With r²SCAN-D4//PBE0-D3(BJ), we obtain for gaseous MoCl4(thf)2 (thf: tetrahydrofuran) a broken-symmetry singlet–triplet energy difference, E(BS singlet) − E(triplet) of 30.6 kJ/mol.
Calculations on gaseous VBr3 with ωB97M(2)//PBE0-D3(BJ) (remark: the program warned about an electronic state) yield a broken-symmetry singlet–triplet energy difference, E(BS singlet) − E(triplet) of 37.1 kJ/mol.
With PBE0-D3(BJ), we obtain for gaseous [V(vinyl)4]2 (remark: a ground state's spin is unsure; a species has a lower, rearranged form) a broken-symmetry singlet–triplet energy difference, E(BS singlet) − E(triplet) of 1.6 kJ/mol.
With r²SCAN-D4//PBE0-D3(BJ), we obtain for gaseous OsO2 a broken-symmetry singlet–triplet energy difference, E(BS singlet) − E(triplet) of 20.5 kJ/mol.
With ωB97M-V//PBE0-D3(BJ), we obtain for gaseous VF3 a broken-symmetry singlet–triplet energy difference, E(BS singlet) − E(triplet) of 32.1 kJ/mol.
With ωB97M(2)//PBE0-D3(BJ), we obtain for gaseous MoOCl2 an energy of the broken-symmetry singlet relative to the triplet of 27.6 kJ/mol.
Calculations on gaseous Ti(NMe2)2 with PBE0-D3(BJ) yield a broken-symmetry singlet–triplet energy difference, E(BS singlet) − E(triplet) of 33.0 kJ/mol.
Calculations on gaseous WOBr2 with ωB97M(2)//PBE0-D3(BJ) (remark: a ground state's spin is unsure) yield an energy of the broken-symmetry singlet relative to the triplet of 8.5 kJ/mol.